## CHNH₂ surface species on an WSi₂(112) slab (tetragonal, Si-terminated)
rev-vdW-DF2 results
remark: the surface itself rearranges
sum of net atomic Bader charges over the adsorbate: -1.01 e
Δφ on adsorption at 1.24 nm² per adsorbate: -0.54 eV
ω_max of the adsorbate (harmonic): 3460 cm-1

## MIM structure with a monoclinic HfO₂(010) dielectric, TiN(001) electrodes and 7.5 × 10¹⁴ cm⁻² of excess O, Hf atom (bonded to 5 O at 1.99 to 2.13 Å; 2.1 Å from the defect's centre; 3.1 Å into the monoclinic HfO2(010) from the electrode's outer plane) at an O vacancy (1.6 Å into the monoclinic HfO2(010) from the electrode's outer plane) in a stack
PBEsol ΔSCF on r²SCAN geometries results
remark: atoms' shifts narrowly missed their lab check; one small model of the interface; a lower structure may be missing; a final state screened by an electron from the metal, up to 1 eV under the poorly screened one; the shift's zero is unsure by a few tenths of an eV; the frozen core made Hf's shifts 21% too large in test molecules
BE(Hf 4f) − mean BE(Hf 4f in defect-free monoclinic HfO₂(010), 3–5.5 Å from the metal): 0.11 eV
initial-state component of the Hf 4f CLS vs. the mean line in pristine m-HfO₂(010) at 3–5.5 Å from the metal: 0.31 eV
final-state contribution to the Hf 4f core-level shift relative to the average line 3 to 5.5 Å from the metal in defect-free monoclinic HfO₂(010): -0.20 eV

## wurtzite-type Al₀.₆₇Sc₀.₃₃N with gallium substituted on 25% of the cation sites, stress-free, single Al₂₀Sc₁₆Ga₁₂N₄₈ special quasirandom structure, collective polarization reversal through the hexagonal-BN-like intermediate
HSE06 on r²SCAN+rVV10 geometries results
calculated Eg (at the transition state): 2.89 eV

## GeSi₃ (#115), potassium-on-silicon substitution (K_Si), ordered alloy, host site 2g (neighbors: 2 × Si, 2 × Ge, ⟨d⟩ = 2.38 Å)
DD-RSH-CAM results
remark: a charge may not be stable; this method missed its lab check
(0/-2) transition level above the valence band: 0.86 eV
(0/-2) transition level below the conduction band: 0.04 eV

## amorphous InGaZnO4, O atom (bonded to 2 In and 1 Zn; 2.61 Å from the defect) at an O vacancy holding one H (charge -1; as H on metal; the missing O was bonded to 1 In, 1 Ga and 2 Zn; nearest metals Ga at 2.0 Å, In at 2.1 Å, Zn at 2.3 Å, Zn at 2.4 Å and In at 3.6 Å)
r2SCAN results
remark: not checked against measurements; a learned potential made the glass; it may ionize in a larger cell; metals trap two of the electrons, and in HSE06 such forms are almost never as stable as charge +1; without the cell's charged background, about 0.2 eV higher per unit of positive charge; with the core hole its sign may differ
O 1s binding energy shift without final-state effects, relative to the O average in the defect-free film: -0.36 eV
ΔEB(O 1s, initial state) with respect to the same site in the defect-free cell: 0.05 eV

## freestanding HfO₂ membrane with (010) faces and 6 cation layers, derived from the polar oIII polymorph (Pca2_1), polar axis ∥ c, double-sided H₂O adsorption at 1 per 26 Å² per face
r²SCAN+rVV10 results
remark: not checked against measurements
surface stress f along the 5.04 Å cell axis (f > 0 for tension): -2.95 N/m
surface stress τ transverse to the 5.04 Å unit-cell edge (τ > 0 tensile): 0.86 N/m
magnitude of the surface shear stress along the 5.04 Å cell edge: 0.00 N/m

## c-Si, boron on a lattice site adjacent to arsenic on a lattice site (B_Si–As_Si), charge 0, atom: Si with 3 Si at 2.36 to 2.37 Å and 1 As at 2.44 Å, 2.4 Å from the defect
r²SCAN ΔSCF results
remark: such values missed their lab check; one k-point can split like atoms by about 0.3 eV; the frozen core may make Si's shifts 10 to 20% too large
Si 2p BE shift vs. pristine crystal: 0.46 eV
Si 2p initial-state CLS vs. defect-free bulk: 0.50 eV
final-state term of the Si 2p CLS (referenced to the defect-free bulk): -0.04 eV

## surface reaction cyclo[CCHCHCHCH]* → cyclo[CCCHCHCH]* + H* on a θ-CuAl₂(001) surface terminated by Al
optB88-vdW//rev-vdW-DF2 results
remark: not checked against measurements; the surface itself rearranges
reaction energy for separately adsorbed reactants and products: 0.19 eV